r2SCAN on HSE06 geometries gives a pair made of Ta replacing Hf and Sr replacing Hf in HfO2 (space group Pca2_1, orthorhombic) (charge 0, spin 1/2, about C1 symmetry, nucleus: Sr with 8 O at 2.31 to 3.05 Å, part of the defect, 2.32 Å from the atom with the most spin) (remark: this charge is never the stable one; the electron may be partly the host's own; the sign means little, as η is near 1) a quadrupole coupling eQVzz/h of ⁸⁷Sr of -41.1 MHz.
r2SCAN meta-GGA predicts that an O atom (neighbours Ga at 1.87 Å (which has 4 O), Ga at 1.89 Å (4 O), Ga at 1.91 Å (3 O); 2.98 Å from the defect) at an O vacancy (charge 0; the missing O was bonded to 1 Ga and 2 Zn; nearest metals Ga at 1.4 Å, Zn at 1.5 Å, Zn at 1.8 Å, Ga at 3.3 Å and Ga at 3.4 Å) in amorphous Ga-Zn oxide (Ga:Zn = 1:1) (remark: such values missed their lab check; a learned potential made the glass) has a quadrupole coupling C_Q of ¹⁷O of 5.56 MHz and a field-gradient asymmetry η of 0.13.
PBE0-D3(BJ)//ωB97X-D3(BJ) predicts that the exchange reaction GaF3(g) + GeH4(g) → GaHF2(g) + GeH3F(g) (remark: not checked against measurements) has a reaction enthalpy at 298 K of -0.2 kJ/mol.
ωB97M-V/SMD//B3LYP-D4 predicts that the second intermediate in the aqueous oxidation of the Ge-Si bond of Ge(OH)-Si at a corner of a ten-atom cage cut from silicon and capped with H, as on a (111) face, with Si elsewhere (a cluster model of SiGe) by H2O2 (3 further explicit waters, etchant at 1 mol/L, multistep oxidation; at this point: with the bond broken and nothing in its place) has an intrinsic atomic orbital charge on the central Ge of -0.06 e and an intrinsic atomic orbital charge on the leaving Si of 0.86 e.